compound, space group, system, functional, result
GaMnGe, No. 129, "point defect Re_Mn, 1 out of 8", GGA-PBEsol, substitution energy E_sub 0.76 eV
ZrRhAl2, P4/mmm, "neutral Al vacancy, 32-atom cell", HISS+SOC, average DOS within approximately ±0.4 eV of the Fermi level 0.455 states/eV per atom